Calculated properties

We ran r2SCAN on CaSr3O4 (space group Pm-3m, #221) and found that its elastic shear modulus is 64 GPa and its modulus of elasticity in tension is 157 GPa.